## Hf₅Al₂N₃ (R3̄m)
PBEsol results
DOS within ~0.4 eV of EF: 0.343 states/eV per atom

## TaVFe4 (F-43m), neutral Ta-on-V antisite, 24-atom cell
PBEsol results
remark: doubtful
DOS within ~0.4 eV of EF: 1.359 states/eV per atom
DOS spin polarization near EF: -3.49 %
net spin magnetisation per cell: 10.64 Bohr magnetons
highest spin moment of any atom: 0.952 Bohr magnetons

## Rh5PtAl6 (Cmmm), neutral Rh vacancy (site 3 of 3), 36-atom cell
r2SCAN results
DOS within ~0.4 eV of EF: 0.298 states/eV per atom

## NbGe₂ (P3₂12), Ag substitutional on Ge, 1 out of 18
PBEsol results
DOS within ~0.4 eV of EF: 0.345 states/eV per atom

## YRhInGa4 (P4/mmm)
r2SCAN results
DOS within ~0.4 eV of EF: 0.277 states/eV per atom

## VNi2Si3 (R3m)
PBEsol results
DOS within ~0.4 eV of EF: 0.523 states/eV per atom

## CoSi₄ (P3₁21), As substitutional on Si (site 2 of 3), 1 out of 24
PBEsol results
DOS within ~0.4 eV of EF: 0.232 states/eV per atom

## Y₂ZnAl (Fm3̄m), neutral Y vacancy, 32-atom supercell
HSE06 results
DOS within ~0.4 eV of EF: 0.528 states/eV per atom